We ran HSE06 (relaxed in HSE06) + transition-state theory with r2SCAN prefactors on interstitial H in amorphous In-Ga-Zn oxide (In:Ga:Zn = 2:2:1) (168-atom sample no. 3) (remark: a learned potential made the glass; the activation energy is too high, to judge by measurements) and found that its log10 of the defect's diffusivity in cm²/s (charge +1, at 100 °C) is -18.4, its log10 of the defect's diffusivity in cm²/s (charge +1, at 200 °C) is -14.9, its log10 of the defect's diffusivity in cm²/s (charge +1, at 300 °C) is -12.6 and its log10 of the defect's diffusivity in cm²/s (charge +1, at 400 °C) is -11.0.
When interstitial H in amorphous In-Ga-Zn-O with an In:Ga:Zn atomic ratio of 2:1:1 (sample #5, 171 atoms) is calculated with HISS + transition-state theory with r2SCAN prefactors (remark: a learned potential made the glass; the activation energy is too high, to judge by measurements), the log10 of the defect's diffusivity in cm²/s (charge +1, at 100 °C) is -23.6, the log10 of the defect's diffusivity in cm²/s (charge +1, at 200 °C) is -18.9, the log10 of the defect's diffusivity in cm²/s (charge +1, at 300 °C) is -15.9 and the log10 of the defect's diffusivity in cm²/s (charge +1, at 400 °C) is -13.7.
When H at an interstitial site in a-InGaZnO4 (mean over samples) is calculated with DD-PBE0 + transition-state theory with r2SCAN prefactors (remark: a learned potential made the glass; the activation energy is too high, to judge by measurements), the log10 of the defect's diffusivity in cm²/s (charge +1, at 100 °C) is -19.2, the log10 of the defect's diffusivity in cm²/s (charge +1, at 200 °C) is -15.4, the log10 of the defect's diffusivity in cm²/s (charge +1, at 300 °C) is -12.9 and the log10 of the defect's diffusivity in cm²/s (charge +1, at 400 °C) is -11.2.
When an O vacancy in amorphous In-Zn oxide (In:Zn = 1:1) (162-atom sample no. 4) is calculated with r2SCAN + transition-state theory (remark: a learned potential made the glass; not checked against measurements), the log10 of the defect's diffusivity in cm²/s (at 400 °C, Fermi level at the conduction band minimum, with trapping at charge 0) is -11.2.
When H_i defect in amorphous In-Ga oxide, cation ratio In:Ga = 2:1 (sample #3, 180 atoms) is calculated with HSE06 (relaxed in HSE06) + transition-state theory with r2SCAN prefactors (remark: a learned potential made the glass; the activation energy is too high, to judge by measurements), the log10 of the defect's diffusivity in cm²/s (charge +1, at 100 °C) is -20.5, the log10 of the defect's diffusivity in cm²/s (charge +1, at 200 °C) is -16.4, the log10 of the defect's diffusivity in cm²/s (charge +1, at 300 °C) is -13.7 and the log10 of the defect's diffusivity in cm²/s (charge +1, at 400 °C) is -11.8.
We ran HSE06 + transition-state theory with r2SCAN prefactors on oxygen vacancy in amorphous indium–gallium oxide (In:Ga atomic ratio 1:5) (sample #4, 180 atoms) (remark: a learned potential made the glass; not checked against measurements; corrected for the glass's own relaxation) and found that its log10 of the defect's diffusivity in cm²/s (at 100 °C, Fermi level at the conduction band minimum, with trapping at charge 0) is -21.7, its log10 of the defect's diffusivity in cm²/s (at 200 °C, Fermi level at the conduction band minimum, with trapping at charge 0) is -17.2, its log10 of the defect's diffusivity in cm²/s (at 300 °C, Fermi level at the conduction band minimum, with trapping at charge 0) is -14.2 and its log10 of the defect's diffusivity in cm²/s (at 400 °C, Fermi level at the conduction band minimum, with trapping at charge 0) is -12.1.
When interstitial H in amorphous In-Ga-Zn oxide (In:Ga:Zn = 1:3:2) (168-atom sample no. 4) is calculated with r2SCAN + transition-state theory (remark: a learned potential made the glass; the activation energy is too high, to judge by measurements), the log10 of the defect's diffusivity in cm²/s (at 100 °C, Fermi level at the conduction band minimum, with trapping at charge -1) is -18.3, the log10 of the defect's diffusivity in cm²/s (at 200 °C, Fermi level at the conduction band minimum, with trapping at charge -1) is -14.7, the log10 of the defect's diffusivity in cm²/s (at 300 °C, Fermi level at the conduction band minimum, with trapping at charge -1) is -12.4 and the log10 of the defect's diffusivity in cm²/s (at 400 °C, Fermi level at the conduction band minimum, with trapping at charge -1) is -10.8.
When V_O defect in amorphous In-Ga-Zn oxide, In/Ga/Zn = 2/3/1 (sample #7, 174 atoms) is calculated with DD-PBE0 + transition-state theory with r2SCAN prefactors (remark: a learned potential made the glass; not checked against measurements; a lower path may be missing), the log10 of the defect's diffusivity in cm²/s (charge +2, at 100 °C) is -24.6, the log10 of the defect's diffusivity in cm²/s (charge +2, at 200 °C) is -19.6, the log10 of the defect's diffusivity in cm²/s (charge +2, at 300 °C) is -16.3 and the log10 of the defect's diffusivity in cm²/s (charge +2, at 400 °C) is -13.9.
We ran DD-PBE0 + transition-state theory with r2SCAN prefactors on interstitial H in amorphous Ga-Zn oxide (Ga:Zn = 1:2) (156-atom sample no. 4) (remark: a learned potential made the glass; the activation energy is too high, to judge by measurements) and found that its log10 of the defect's diffusivity in cm²/s (at 100 °C, Fermi level at the conduction band minimum, with trapping at charge -1) is -20.9, its log10 of the defect's diffusivity in cm²/s (at 200 °C, Fermi level at the conduction band minimum, with trapping at charge -1) is -16.7, its log10 of the defect's diffusivity in cm²/s (at 300 °C, Fermi level at the conduction band minimum, with trapping at charge -1) is -14.0 and its log10 of the defect's diffusivity in cm²/s (at 400 °C, Fermi level at the conduction band minimum, with trapping at charge -1) is -12.1.
We ran HSE06 (relaxed in HSE06) + transition-state theory with r2SCAN prefactors on V_O defect in amorphous In-Ga-Zn oxide, In/Ga/Zn = 5/1/6 (sample #6, 162 atoms) (remark: a learned potential made the glass; not checked against measurements) and found that its log10 of the defect's diffusivity in cm²/s (charge +2, at 100 °C) is -13.2, its log10 of the defect's diffusivity in cm²/s (charge +2, at 200 °C) is -10.7, its log10 of the defect's diffusivity in cm²/s (charge +2, at 300 °C) is -9.2 and its log10 of the defect's diffusivity in cm²/s (charge +2, at 400 °C) is -8.1.
When V_O defect in amorphous In-Ga-Zn oxide, In/Ga/Zn = 1/1/4 (sample #6, 156 atoms) is calculated with HSE06 (relaxed in HSE06) + transition-state theory with r2SCAN prefactors (remark: a learned potential made the glass; not checked against measurements; corrected for the glass's own relaxation), the log10 of the defect's diffusivity in cm²/s (at 100 °C, Fermi level at the conduction band minimum, with trapping at charge 0) is -25.1, the log10 of the defect's diffusivity in cm²/s (at 200 °C, Fermi level at the conduction band minimum, with trapping at charge 0) is -20.1, the log10 of the defect's diffusivity in cm²/s (at 300 °C, Fermi level at the conduction band minimum, with trapping at charge 0) is -16.8 and the log10 of the defect's diffusivity in cm²/s (at 400 °C, Fermi level at the conduction band minimum, with trapping at charge 0) is -14.6.
We ran HSE06 (relaxed in HSE06) + transition-state theory with r2SCAN prefactors on interstitial H in amorphous In-Ga-Zn-O with an In:Ga:Zn atomic ratio of 5:1:3 (sample #4, 168 atoms) (remark: a learned potential made the glass; the activation energy is too high, to judge by measurements) and found that its log10 of the defect's diffusivity in cm²/s (charge +1, at 100 °C) is -19.6, its log10 of the defect's diffusivity in cm²/s (charge +1, at 200 °C) is -16.0, its log10 of the defect's diffusivity in cm²/s (charge +1, at 300 °C) is -13.6 and its log10 of the defect's diffusivity in cm²/s (charge +1, at 400 °C) is -11.9.
We ran HISS + transition-state theory with r2SCAN prefactors on V_O defect in amorphous In-Ga-Zn oxide, In/Ga/Zn = 2/1/3 (sample #4, 162 atoms) (remark: a learned potential made the glass; not checked against measurements; corrected for the glass's own relaxation) and found that its log10 of the defect's diffusivity in cm²/s (charge +2, at 100 °C) is -26.5, its log10 of the defect's diffusivity in cm²/s (charge +2, at 200 °C) is -21.2, its log10 of the defect's diffusivity in cm²/s (charge +2, at 300 °C) is -17.8 and its log10 of the defect's diffusivity in cm²/s (charge +2, at 400 °C) is -15.3.
We ran DD-PBE0 + transition-state theory with r2SCAN prefactors on oxygen vacancy in amorphous gallium–zinc oxide (Ga:Zn atomic ratio 5:1) (mean over samples) (remark: a learned potential made the glass; not checked against measurements) and found that its log10 of the defect's diffusivity in cm²/s (at 100 °C, Fermi level at the conduction band minimum, with trapping at charge 0) is -46.8, its log10 of the defect's diffusivity in cm²/s (at 200 °C, Fermi level at the conduction band minimum, with trapping at charge 0) is -37.0, its log10 of the defect's diffusivity in cm²/s (at 300 °C, Fermi level at the conduction band minimum, with trapping at charge 0) is -30.6 and its log10 of the defect's diffusivity in cm²/s (at 400 °C, Fermi level at the conduction band minimum, with trapping at charge 0) is -26.1.
When an O vacancy in amorphous In-Ga-Zn oxide (In:Ga:Zn = 1:4:1) (174-atom sample no. 4) is calculated with HISS + transition-state theory with r2SCAN prefactors (remark: a learned potential made the glass; not checked against measurements), the log10 of the defect's diffusivity in cm²/s (charge +2, at 100 °C) is -19.7, the log10 of the defect's diffusivity in cm²/s (charge +2, at 200 °C) is -15.7, the log10 of the defect's diffusivity in cm²/s (charge +2, at 300 °C) is -13.2 and the log10 of the defect's diffusivity in cm²/s (charge +2, at 400 °C) is -11.4.
When V_O defect in amorphous In-Ga-Zn oxide, In/Ga/Zn = 3/1/1 (sample #6, 168 atoms) is calculated with HSE06 (relaxed in HSE06) + transition-state theory with r2SCAN prefactors (remark: a learned potential made the glass; not checked against measurements), the log10 of the defect's diffusivity in cm²/s (charge +2, at 100 °C) is -23.5, the log10 of the defect's diffusivity in cm²/s (charge +2, at 200 °C) is -18.3, the log10 of the defect's diffusivity in cm²/s (charge +2, at 300 °C) is -14.9 and the log10 of the defect's diffusivity in cm²/s (charge +2, at 400 °C) is -12.6.